Simulation summary

## PdPt$_2$Te$_3$ (Cmc2$_1$)
PET-MAD-S 1.6 (machine-learned potential) results
E$_f$: -0.26 eV per atom

## GeBi$_2$Sb$_2$Te$_7$ (P3m1), -3% (0001) biaxial strain
rev-vdW-DF2 results
atomic volume: 31.6 Å³/atom

## AgCuS (Cmcm)
LDA results
remark: doubtful: it relaxed to a cell whose proportions differ from the given one's by over 8%
K$_0$: 57 GPa

## alpha-CuInSe$_2$, at p = 1 GPa
PBE results
volumetric change: -1.777 %

## Cs2IrCl6 (#225)
r²SCAN+rVV10 results
N(E) within ~0.2 eV of E$_F$: 0.699 states/eV per atom
spin polarization near the Fermi level: -99.09 %
largest atomic spin magnetic moment: 0.629 Bohr magnetons

## VPtSe2Te2 (#10), in the WPtSe2Te2 lattice
PW91 results
N(E) within ~0.2 eV of E$_F$: 0.523 states/eV per atom
spin polarization near the Fermi level: 40.81 %
largest atomic spin magnetic moment: 1.470 Bohr magnetons

## ZrPtSe4, sheet
PBEsol results
E$_f$: -0.75 eV per atom

## CoRuSi$_2$ (P4mm), at p = 9 GPa
PET-MAD-S 1.6 (machine-learned potential) results
atomic volume: 11.5 Å³/atom

## Hf2Zr2TiN5 (Immm), -1% biaxial strain in the (010) plane
PET-OMat-S (machine-learned potential) results
atomic volume: 11.3 Å³/atom

## CoNi$_2$Cu$_2$ (R3m)
vdW-DF results
calculated E$_{gap}$: 0.00 eV

## Al6P3As2Sb (Cm)
MACE-MPA-0+D3(BJ) (machine-learned potential) results
atomic volume: 22.1 Å³/atom

## CuAu-ordered In$_{0.5}$Ga$_{0.5}$P (P$\bar{4}$m2)
LDA results
K$_0$: 81 GPa

## CoNi (P4/mmm), +1.5% biaxial strain in the (001) plane
PBEsol results
cell length a: 2.480 Å
unit-cell edge length c: 10.23 Å
ρ: 9.311 g/cc
average nearest-neighbor distance ⟨d$_{NN}$⟩: 2.443 Å
minimum first-shell coordination distance d$_{min}$ of Ni: 2.444 Å
longest Ni bond length in the first coordination shell: 2.480 Å

## ScB$_3$O$_6$ (C2)
PBEsol results
orientationally averaged effective hole mass (harmonic average): 2.206 mₑ

## HgS (P6$_3$mc), uniaxial strain ε = -2% along [11$\bar{2}$0]
SevenNet-l3i5 (machine-learned potential) results
E$_{strain}$: 1.324 meV per atom
uniaxial tensile stress (negative in compression): -0.782 GPa

## KNaSn$_7$ (P3m1)
PBE results
remark: doubtful
N(E) within ~0.2 eV of E$_F$: 0.331 states/eV per atom